Crystal; Space group; System; Functional; E_surf [J m-2]
Nb₂GaC (112̄0) surface; R3̄m, #166; 6.2 Å thick film; PET-OMat-S (machine-learned potential); 2.25